ReSnS2Se2 in P2/m by rev-vdW-DF2 => density 6.777 g/cm³, mean distance to the nearest neighbour 2.478 Å, lattice constant a 5.677 Å, lattice constant b 3.319 Å, lattice constant c 6.885 Å, β of the conventional cell 95.45 °
Sn3HfO8 in Pmmm by DFT-PBEsol => density 8.405 g/cm³, mean distance to the nearest neighbour 2.184 Å, lattice constant a 3.547 Å, lattice constant b 5.078 Å, lattice constant c 7.269 Å, mean distance from the Sn site to its 8 nearest neighbours 2.201 Å
GeScGaS4 in R3m by rVV10 => density 3.534 g/cm³, mean distance to the nearest neighbour 2.493 Å, lattice constant a 3.673 Å, lattice constant c 38.07 Å, mean distance from the Ga site to its 3 nearest neighbours 2.382 Å
Mn3Si in Fm-3m by DFT-PBEsol (remark: doubtful) => density 7.431 g/cm³, mean distance to the nearest neighbour 2.410 Å, lattice constant a 5.566 Å, mean distance from the Mn site to its 8 nearest neighbours 2.410 Å; vs experiment: density 6.72 g/cm³, a = 5.722 Å (BiF3 type, superstructure cell)